First-principles data

[PBEsol] aluminium tantalate in Cmmm, no. 65, at a pressure of 6 GPa: lattice constant a = 6.339 Å, lattice constant b = 6.437 Å, lattice constant c = 2.968 Å, density = 7.456 g/cm³, mean distance to the nearest neighbour = 1.922 Å, shortest distance from O to its first shell of neighbours = 1.913 Å; vs experiment: AlTaO4 (alumotantite, Pbcn) at ambient pressure: density = 7.47 g/cm³